TaWO4 (tantalum tungsten oxide) in Pmn21 by r2SCAN -> calculated density 10.36 g/cm^3, mean nearest-neighbour distance 1.983 Å, lattice parameter a 2.773 Å, b 9.953 Å, unit-cell edge length c 4.978 Å, average W-site bond length (6 nearest neighbors) 2.037 Å
Mn3Co in P-4m2 by PBEsol -> calculated density 9.060 g/cm^3, mean nearest-neighbour distance 2.433 Å, lattice parameter a 3.441 Å, unit-cell edge length c 3.463 Å, average Co-site bond length (12 nearest neighbors) 2.438 Å
Al9Ga3N2 (aluminum gallium nitride) in P-3m1 by r2SCAN -> calculated density 3.665 g/cm^3, mean nearest-neighbour distance 2.306 Å, lattice parameter a 5.932 Å, unit-cell edge length c 7.136 Å, mean distance between the Ga site and its first-shell neighbors 2.827 Å
PbMnMgF6 (lead manganese magnesium fluoride) in P312 by PBEsol -> calculated density 5.068 g/cm^3, mean nearest-neighbour distance 2.060 Å, lattice parameter a 5.422 Å, unit-cell edge length c 5.154 Å, average Mg-site bond length (6 nearest neighbors) 1.996 Å
Ti6InSn in Pm-3 by r2SCAN -> calculated density 6.018 g/cm^3, mean nearest-neighbour distance 2.692 Å, lattice parameter a 5.238 Å, average Ti-site bond length (14 nearest neighbors) 3.043 Å
Bi4Sb2Se3 in P-3m1 by HSE06+D3 -> calculated density 8.100 g/cm^3, mean nearest-neighbour distance 2.957 Å, lattice parameter a 4.280 Å, unit-cell edge length c 17.01 Å, average Sb-site bond length (6 nearest neighbors) 3.136 Å
Sr4Bi2S (strontium bismuth sulfide) in I4/mmm by PBEsol -> calculated density 5.173 g/cm^3, mean nearest-neighbour distance 2.981 Å, lattice parameter a 5.445 Å, unit-cell edge length c 17.33 Å, average S-site bond length (5 nearest neighbors) 2.786 Å
Cu3NbTe4 (copper niobium telluride) in I-42m by r2SCAN -> calculated density 6.103 g/cm^3, mean nearest-neighbour distance 2.588 Å, lattice parameter a 6.018 Å, unit-cell edge length c 11.93 Å, average Te-site bond length (4 nearest neighbors) 2.599 Å
Ti2NbWC3 (titanium niobium tungsten carbide) in Cm by PBEsol -> calculated density 8.500 g/cm^3, mean nearest-neighbour distance 2.098 Å, lattice parameter a 10.04 Å, b 3.059 Å, unit-cell edge length c 5.286 Å, β (conventional cell) 100.4 deg
W8Zn in I4/mmm by PBEsol -> calculated density 18.25 g/cm^3, mean nearest-neighbour distance 2.702 Å, lattice parameter a 9.438 Å, unit-cell edge length c 3.137 Å, average W-site bond length (14 nearest neighbors) 2.902 Å
Ni-Zn-Ga compound NiZn2Ga in P63/mmc by r2SCAN -> calculated density 7.847 g/cm^3, mean nearest-neighbour distance 2.424 Å, lattice parameter a 4.059 Å, unit-cell edge length c 7.689 Å, average Ga-site bond length (3 nearest neighbors) 2.343 Å
Lu2TeS in R-3m by PBEsol -> calculated density 9.474 g/cm^3, mean nearest-neighbour distance 2.731 Å, lattice parameter a 3.934 Å, unit-cell edge length c 19.99 Å, average Lu-site bond length (3 nearest neighbors) 2.632 Å
Zn5SnSe3TeS2 in Cm by PBEsol -> calculated density 5.960 g/cm^3, mean nearest-neighbour distance 2.478 Å, lattice parameter a 12.70 Å, b 3.648 Å, unit-cell edge length c 11.96 Å, β (conventional cell) 118.4 deg
Po3Sb2 in R-3m by r²SCAN+D3(BJ) -> calculated density 8.393 g/cm^3, mean nearest-neighbour distance 3.123 Å, lattice parameter a 4.398 Å, unit-cell edge length c 30.85 Å, average Sb-site bond length (6 nearest neighbors) 3.166 Å
Ag-Cu-Bi compound Ag2CuBi3 in P3m1 by r2SCAN -> calculated density 10.26 g/cm^3, mean nearest-neighbour distance 2.869 Å, lattice parameter a 3.424 Å, unit-cell edge length c 14.45 Å, mean distance between the Bi site and its first-shell neighbors 3.321 Å
Cd5S4Te in I-4 by HSE06 -> calculated density 4.984 g/cm^3, mean nearest-neighbour distance 2.579 Å, lattice parameter a 9.511 Å, unit-cell edge length c 6.026 Å, average Cd-site bond length (4 nearest neighbors) 2.610 Å
TaGe2 (tantalum germanide) in I4/mmm by r2SCAN -> calculated density 11.22 g/cm^3, mean nearest-neighbour distance 2.761 Å, lattice parameter a 3.378 Å, unit-cell edge length c 8.459 Å, minimum distance from Ta to any other atom 2.761 Å [experiment: TaGe2 (CrSi2 type, P6222): density = 11.392 g/cm³ (X-ray density)]
TiMo2TaTe8 (titanium molybdenum tantalum telluride) in P-6m2 by r²SCAN+rVV10 -> calculated density 7.443 g/cm^3, mean nearest-neighbour distance 2.758 Å, lattice parameter a 3.633 Å, unit-cell edge length c 28.14 Å, average Te-site bond length (3 nearest neighbors) 2.758 Å
Ni4AsN7 in R3 by r2SCAN -> calculated density 6.016 g/cm^3, mean nearest-neighbour distance 1.566 Å, lattice parameter a 6.835 Å, unit-cell edge length c 8.346 Å, average Ni-site bond length (6 nearest neighbors) 2.097 Å
Ta-W-Cu compound TaW6Cu in P4/mmm by r2SCAN -> calculated density 17.75 g/cm^3, mean nearest-neighbour distance 2.733 Å, lattice parameter a 4.496 Å, unit-cell edge length c 6.238 Å, average Cu-site bond length (8 nearest neighbors) 2.730 Å
Sn7Si4C3 in R3m by r2SCAN -> calculated density 5.259 g/cm^3, mean nearest-neighbour distance 2.303 Å, lattice parameter a 3.590 Å, unit-cell edge length c 83.10 Å, mean distance between the Sn site and its first-shell neighbors 2.755 Å
Pu-Sn compound PuSn in Fm-3m by PBEsol (remark: not the ground state) -> calculated density 10.27 g/cm^3, mean nearest-neighbour distance 3.084 Å, lattice parameter a 6.168 Å, average Sn-site bond length (6 nearest neighbors) 3.084 Å
BaYAlO4 (barium yttrium aluminum oxide) in Imma by HSE06 -> calculated density 5.158 g/cm^3, mean nearest-neighbour distance 2.087 Å, lattice parameter a 6.280 Å, b 6.977 Å, unit-cell edge length c 9.323 Å, average Y-site bond length (6 nearest neighbors) 2.276 Å
Co-In compound CoIn2 in P6222, under 7.5 GPa by r2SCAN -> calculated density 9.473 g/cm^3, mean nearest-neighbour distance 2.634 Å, minimum distance from Co to any other atom 2.608 Å [experiment: CoIn2 (CuMg2 type, Fddd) at ambient pressure: density = 8.68 g/cm³]
ZnTe (zinc telluride) in P63/mmc by r2SCAN -> calculated density 6.763 g/cm^3, mean nearest-neighbour distance 2.872 Å, lattice parameter a 4.056 Å, unit-cell edge length c 6.653 Å, minimum distance from Zn to any other atom 2.872 Å [experiment: ZnTe (F-43m): density = 5.54 g/cm³ (286 K)]
Ba3Fe2PbO9 (barium iron lead oxide) in P-3m1 by r2SCAN (remark: not the ground state) -> calculated density 7.285 g/cm^3, mean nearest-neighbour distance 2.136 Å, lattice parameter a 5.724 Å, unit-cell edge length c 7.029 Å, average Pb-site bond length (6 nearest neighbors) 2.158 Å
V-Al compound V3Al in Cmcm by r2SCAN -> calculated density 5.451 g/cm^3, mean nearest-neighbour distance 2.568 Å, lattice parameter a 5.847 Å, b 8.787 Å, unit-cell edge length c 4.265 Å, minimum distance from V to any other atom 2.564 Å
PbGe8C7 in P3m1 by r²SCAN+rVV10 (remark: doubtful: the cells may differ in a second way, such as a distortion that only some of them made, so their differences needn't come from the stated change) -> calculated density 6.272 g/cm^3, unit-cell edge length c 27.21 Å
B1 HfN by r2SCAN -> calculated density 13.93 g/cm^3, mean nearest-neighbour distance 2.256 Å, lattice parameter a 4.511 Å, average Hf-site bond length (6 nearest neighbors) 2.256 Å [experiment: density = 13.8 g/cm³ (cubic, 298 K), a = 4.52 Å (fcc)]
Ca3AlO4F in I4/mcm by r2SCAN -> calculated density 3.493 g/cm^3, mean nearest-neighbour distance 2.045 Å, lattice parameter a 6.362 Å, unit-cell edge length c 10.82 Å, mean distance between the Ca site and its first-shell neighbors 2.532 Å
SnCu3O4 in Pmm2 by PBEsol -> calculated density 6.219 g/cm^3, mean nearest-neighbour distance 1.952 Å
HfO3 (hafnium oxide) in Cmcm by r²SCAN+D3(BJ) -> calculated density 8.154 g/cm^3, mean nearest-neighbour distance 1.823 Å, lattice parameter a 3.995 Å, b 14.40 Å, unit-cell edge length c 3.208 Å, mean distance between the O site and its first-shell neighbors 1.949 Å